Calculated properties

With r2SCAN meta-GGA, we obtain for substitutional Mn on the Ga site at the Ga core of the undissociated 60° dislocation in GaAs [F4̄3m] (Burgers vector 1/2⟨110⟩, line along ⟨110⟩, glide plane (111), core structure: glide set, with a 5/7 ring and a single period, one defect per 16.0 Å of line) (remark: not checked against measurements) a Fermi level above the bulk VBM at which the defect in the bulk changes between charge states 0 and -1 of 0.11 eV.

With r2SCAN meta-GGA, we obtain for substitutional Fe on the Si site at the C core of the basal 90° Shockley partial dislocation in SiC [P6₃mc] (4H polytype, Burgers vector 1/3⟨1-100⟩, line along ⟨11-20⟩, glide plane (0001), core structure: glide set, with the double-period reconstruction, one defect per 12.3 Å of line) (remark: not checked against measurements) a (0/-1) transition level above the bulk valence band maximum for the defect at the dislocation core of 1.38 eV, a Fermi level above the bulk VBM at which the defect in the bulk changes between charge states +1 and 0 of 0.52 eV and a Fermi level above the bulk VBM at which the defect in the bulk changes between charge states 0 and -1 of 0.84 eV.

With r2SCAN meta-GGA, we obtain for Si-site Cu impurity at the 90-degree Shockley partial dislocation in Si [Fd3̄m] (Burgers vector 1/6⟨112⟩, line along ⟨110⟩, glide plane (111), core structure: glide set, with the double-period reconstruction, one defect per 15.4 Å of line) (remark: not checked against measurements) a Fermi level above the bulk VBM at which the defect in the bulk changes between charge states +1 and 0 of 0.09 eV, a Fermi level above the bulk VBM at which the defect in the bulk changes between charge states 0 and -1 of 0.30 eV and a Fermi level above the bulk VBM at which the defect in the bulk changes between charge states -1 and -2 of 0.74 eV.